am-SiO2 with a surface OH concentration of 4.1 per nm², Cl atom (in a molecule with no bond to the surface; bonded to Si; accepting an H bond from O; one of 3 alike) of intact adsorbed Si(nPr)Cl3, at a coverage of 0.69/nm² by PBEsol ΔSCF on r2SCAN+rVV10 geometries (remark: its lab check passed, but had no case like this; one small patch, and a learned potential made the glass; the surface is metastable, as it has a lower form) → Cl 2p3/2 binding energy (referenced to the vacuum level of the adsorbate-free surface, calibrated to one measured line) 205.85 eV
amorphous Al2O3 with 7.2 F per nm², Cl atom (bonded to Si, and to Al of the surface) of intact adsorbed SiH2Cl2, coverage 0.90 per nm² by PBEsol ΔSCF on r2SCAN+rVV10 geometries (remark: its lab check passed, but had no case like this; one small patch, and a learned potential made the glass; the surface is metastable, as it has a lower form) → Cl 2p3/2 binding energy (referenced to the vacuum level of the adsorbate-free surface, calibrated to one measured line) 206.78 eV
bare (110) face of RuAl, Cl atom (bonded to Mo, and to Ru of the surface) of intact adsorbed MoOCl4, at a coverage of 1.00/nm² by PBEsol ΔSCF on r2SCAN+rVV10 geometries (remark: its lab check passed, but had no case like this; at best metastable, as a reacted form is lower) → Cl 2p3/2 core-level binding energy (CLBE, Fermi-level reference, aligned to one measured peak) 198.46 eV
(2×2)-O_hcp/Ru(0001) at θ_O = 0.25, Cl atom (in BCl2; bonded to B, and to Ru of the surface) of reacted BCl3 (split into BCl2 (on O and Ru) and Cl (on Ru)), at a coverage of 0.99/nm² by RPBE ΔSCF on r2SCAN+rVV10 geometries (remark: its lab check passed, but had no case like this; other products may be lower) → Cl 2p3/2 core-level binding energy (CLBE, Fermi-level reference, aligned to one measured peak) 199.53 eV
clean Ir(111), Cl atom (bonded to 3 Ir of the surface) of the adsorbed product of the step MoO2Cl2 → MoO2Cl* + Cl*, at a coverage of 0.98/nm² by r2SCAN ΔSCF on r2SCAN+rVV10 geometries (remark: its lab check passed, but had no case like this; the product may have lower forms) → Cl 2p3/2 core-level binding energy (CLBE, Fermi-level reference, aligned to one measured peak) 198.71 eV
Si(100)-(2×1) with one NH2 and one H coadsorbed on each dimer in a non-alternating arrangement along the row, Cl atom (bonded to Si; Cl-Si 2.08 Å) of intact adsorbed SiH2Cl2, at a coverage of 0.85/nm² by HSE06 ΔSCF on r2SCAN+rVV10 geometries (remark: its lab check passed, but had no case like this; at best metastable, as a reacted form is lower) → Cl 2p3/2 binding energy (referenced to the vacuum level of the adsorbate-free surface, calibrated to one measured line) 203.80 eV
bare NiSi(010), in the setting Pnma, whose b is the shortest axis, Cl atom (bonded to Mo, and to Si of the surface; one of 2 alike) of intact adsorbed MoCl5, coverage 0.89 per nm² by PBEsol ΔSCF on r2SCAN+rVV10 geometries (remark: its lab check passed, but had no case like this; the thin slab distorts; the surface is metastable, as it has a lower form; partly dissociated, with a bond stretched by over 18%; at best metastable, as a reacted form is lower) → Cl 2p3/2 core-level binding energy (CLBE, Fermi-level reference, aligned to one measured peak) 199.07 eV
hydroxylated monoclinic HfO2(001), with 7.6 bridging OH per nm², Cl atom (in Cl4Ta; bonded to Ta; one of 2 alike) of the adsorbed product of the step O-H* + TaCl5 → O-TaCl4* + HCl, coverage 0.95 per nm² by HSE06 ΔSCF on r2SCAN+rVV10 geometries (remark: its lab check passed, but had no case like this; the product may have lower forms) → Cl 2p3/2 binding energy (referenced to the vacuum level of the adsorbate-free surface, calibrated to one measured line) 203.88 eV
am-InGaZnO4 with a surface OH concentration of 6.9 per nm², Cl atom (bonded to Ga; accepting an H bond from O; one of 2 alike) of intact adsorbed GaCl3, at a coverage of 0.86/nm² by r2SCAN ΔSCF on r2SCAN+rVV10 geometries (remark: its lab check passed, but had no case like this; one small patch, and a learned potential made the glass; the surface is metastable, as it has a lower form; at best metastable, as a reacted form is lower) → Cl 2p3/2 binding energy (referenced to the vacuum level of the adsorbate-free surface, calibrated to one measured line) 204.40 eV
bare Mo(110), Cl atom (in Cl2Ti; bonded to Ti, and to Mo of the surface; one of 2 alike) of reacted TiCl4 (split into Cl2Ti (on Mo) and 2 × Cl (on Mo)), coverage 0.89 per nm² by RPBE ΔSCF on r2SCAN+rVV10 geometries (remark: its lab check passed, but had no case like this; other products may be lower) → Cl 2p3/2 core-level binding energy (CLBE, Fermi-level reference, aligned to one measured peak) 199.00 eV